{"compound": "h-BN", "system": "C-on-N substitution neighboring a N vacancy, at the experimental lattice constants, +1 charge state, spin-1/2, near-Cs symmetry", "method": "DD-PBE0 on HSE06 geometries", "integrated spin density summed over all B sites [electrons]": 0.14, "integrated spin density summed over all C sites [electrons]": 0.60, "integrated spin density summed over all N sites [electrons]": 0.26}
{"compound": "intermetallic IrAl", "space_group": "Pm3̄m", "system": "isolated [111] nanowire with a diameter of 2 nm, made, Al₆₁Ir₆₁ per period, 122 atoms in total", "method": "RPBE on rescaled r2SCAN geometries", "Fermi-level DOS per atom [states/(eV atom)]": 0.278}
{"compound": "InAlP2", "space_group": "P-4m2", "system": "K on In's site", "method": "DD-RSH-CAM", "nearest-neighbor K-P distance (charge state -2) [angstrom]": 2.82, "Δr(K) from the lattice site, q = -2 [angstrom]": 0.14}
{"compound": "SiH(NMe2)3 adsorbed on fluorinated rutile SnO2(110), with 4.7 terminal F and 4.7 bridging F per nm²", "system": "not dissociated, surface concentration 0.78E14 cm-2", "method": "r2SCAN+rVV10", "remark": "not checked against measurements; the gap nearly closes, so it's sensitive to the cell and method; depends on the slab's thickness; at best metastable, as a reacted form is lower in r2SCAN+rVV10", "adsorption energy, defined as E(adsorbate/surface) − E(surface) − E(free adsorbate) [eV]": -1.49}
{"compound": "zinc-blende GaP", "system": "O-on-P substitution neighboring interstitial H, charge 0, C3v symmetry, local vibrational mode: the highest of 4, mainly a stretch of Ga-H", "method": "DFT-r2SCAN", "remark": "the cell may be too small", "kinetic energy distribution (KED) fraction for the H atom in the defect": 0.99, "displacement angle θ relative to ⟨111⟩ (defect H) [deg]": 0}
{"compound": "perovskite phase of GdScO₃", "system": "(111) layer biaxially strained by 0%, P21/c space group", "method": "r2SCAN+rVV10", "remark": "not checked against measurements; functionals give different space groups", "total-energy difference (strained minus stress-free cell) [meV per formula unit]": 29.7, "mean in-plane stress (positive for tension) [GPa]": 2.9}
{"compound": "amorphous GeSe2", "system": "reaction Se-Se + H2S → Se-SH + H-Se of one molecule with one Se-Se bond, at one 2.36 Å bond picked as typical, with the attacked Se bonded to 1 Se and 1 Ge, and the leaving Se to 1 Ge and 1 Se at an angle of 98° to the bond", "method": "r2SCAN+rVV10", "remark": "not checked against measurements; a learned potential made the glass", "encounter complex energy relative to the infinitely separated molecule and glass [eV]": -0.24}
{"compound": "In-Ga-Zn oxide (amorphous, 1:3:2 metal atomic ratio)", "system": "In atom (with a share of the trapped electrons; neighbours O at 2.12, 2.14, 2.21 and 2.33 Å; nearest metal In at 2.91 Å; 1.77 Å from the defect) at an O vacancy (charge 0; the missing O was bonded to 2 In and 1 Ga; nearest metals In at 1.3 Å, In at 1.8 Å, Ga at 2.9 Å, Zn at 3.3 Å and Zn at 3.5 Å)", "method": "LAK on r2SCAN geometries", "remark": "such values missed their lab check, which had only other elements; a learned potential made the glass", "C_Q(¹¹⁵In) [MHz]": -186, "η (EFG)": 0.86}